[transition-state theory on optB88-vdW//r2SCAN+rVV10] clean Ru(0001), reaction RuO4 → RuO3* + O* at a full inhibitor layer of 2,2,6,6-tetramethyl-3,5-heptanedione (enol) (bound by Hthd → C11H19O2* + ½ H2; 1.9 per nm²), 10 Pa gas pressure, 1.57 nm² cell (remark: not checked against measurements; from a constrained structure, not a true saddle; the adsorbed precursor is ionized, so this holds only at about one per cell; the inhibitors move aside, over an unknown barrier; the top may be a constrained point on the way into the layer; with estimated vibrations): activation energy for reaction out of the adsorbed state from the Arrhenius equation at 250 °C = 0.29 eV, log10 of the first-order rate constant for reaction of the adsorbed species, in s⁻¹, at 250 °C = 9.3
[DFT (r2SCAN)] AlNi3 (Pm-3m, #221), B bound to the Ni vacancy, nearest neighbors of B: 5 Ni (remark: run without spin, though r2SCAN would give the crystal moments): minimum B-Ni distance = 1.89 angstrom, off-centre distance of boron from the closest ideal nickel site (vacated) = 1.38 angstrom
[RPBE//rev-vdW-DF2] elementary step H2* + I* → HI* + H* on tetragonal MoSi2(112) with Si termination: activation barrier with respect to the separately adsorbed reactants = 0.98 eV
[scalar-relativistic r2SCAN] F–Sr pair (neutral atoms, isolated), lowest state found, referenced to the free atoms (remark: not checked against measurements): interatomic potential at 0.45 Å = 961.9 eV, interatomic potential at 0.5 Å = 719.0 eV, interatomic potential at 0.6 Å = 418.4 eV, interatomic potential at 0.7 Å = 243.3 eV, interatomic potential at 0.8 Å = 141.2 eV, interatomic potential at 0.9 Å = 82.86 eV
[transition-state theory with Eckart tunneling on ωB97M-V//ωB97X-D3(BJ)] gas-phase ligand exchange between CrO2Cl2 and BH3 to form CrH(O)2Cl and BH2Cl (remark: not checked against measurements; overstated, as the saddle lies below the reactants): base-10 logarithm of the high-pressure-limit probability of reaction per collision at 100 °C = -2.8, base-10 logarithm of the high-pressure-limit probability of reaction per collision at 200 °C = -3.0, base-10 logarithm of the high-pressure-limit probability of reaction per collision at 300 °C = -3.2, base-10 logarithm of the high-pressure-limit probability of reaction per collision at 400 °C = -3.3
[r2SCAN+rVV10] α-cristobalite SiO2(101) with 4.9 single silanols per nm², surface O atom (bonded to Si, and to Si of the adsorbate; 0.1 Å above the adsorbate-free surface's top heavy atom) beside the adsorbed product of the step O-H* + SiMe3(OEt) → O-SiMe2(OEt)* + CH4, coverage 0.61 per nm² (remark: the product may have lower forms): O-Si bond distance = 1.60 angstrom, O–Si(ads) bond length = 1.62 angstrom
[HSE06 on r2SCAN+rVV10 geometries] vacuum-separated Hf0.5Zr0.5O2 (110) slab containing 8 cation layers and constructed from the monoclinic structure (space group P21/c), ordered in alternate Hf and Zr planes, lattice relaxed in the film plane, areas from the initial cut, zero adsorbate coverage (remark: not checked against measurements): surface energy γ (mean of both faces) = 1.4 J/m2, relative energy ΔE referenced to monoclinic P21/c bulk = 417.3 meV per cation, parent-crystal ΔE vs. bulk monoclinic (P21/c) = 0.1 meV per cation, magnitude of the vacuum-level step across the film = 0.00 eV
[r2SCAN+rVV10] chlorinated monoclinic HfO2(-111), with 9.2 Cl per nm², reaction Hf(tfac)* + 3 Cl* → Hf vacancy + HfCl3(tfac)(g) (tfac = trifluoroacetylacetonate) at a top Hf atom (originally bonded to 4 O and 3 Cl), 1.31 nm² cell (remark: not checked against measurements; includes the strain of a crowded layer; may include a rearrangement of the surface): energy change on desorption of the etch product = 2.17 eV